| Formula | Space group | Method | Remark | Result |
|---|---|---|---|---|
| TlAgI2 | I4/mcm | HSE06 | - | calculated minimum direct band gap 2.02 eV; bandgap calculated with spin–orbit coupling (SOC) 1.71 eV; calculated direct gap E_g,dir with spin-orbit coupling included 1.71 eV |
| monoclinic PmRb₃Sb₂Te₆ | C2/m | HSE06 | 4f levels left out | calculated minimum direct band gap 2.05 eV |
| monoclinic Sr₂BiNiO₆ (strontium bismuth nickel oxide) | P2₁/c | HSE06 | - | calculated minimum direct band gap 1.51 eV |
| cubic Rb₃SbS₃ | P2₁3 | HSE06 | - | calculated minimum direct band gap 3.66 eV; bandgap calculated with spin–orbit coupling (SOC) 3.53 eV; calculated direct gap E_g,dir with spin-orbit coupling included 3.61 eV |
| orthorhombic YWN₃ (yttrium tungsten nitride) | Pmc2₁ | HSE06 | - | calculated minimum direct band gap 2.99 eV; bandgap calculated with spin–orbit coupling (SOC) 2.32 eV; calculated direct gap E_g,dir with spin-orbit coupling included 2.94 eV |
| monoclinic MgVN₂ (magnesium vanadium nitride) | P2/c | r2SCAN | - | calculated minimum direct band gap 0.47 eV |
| rhombohedral Rb₂Os₃TaO₁₂ (rubidium osmium tantalum oxide) | R3̄m | HSE06 | - | calculated minimum direct band gap 0.98 eV |
| triclinic TlCoCl₄ (thallium cobalt chloride) | P1̄ | HSE06 | - | calculated minimum direct band gap 1.85 eV; bandgap calculated with spin–orbit coupling (SOC) 1.81 eV |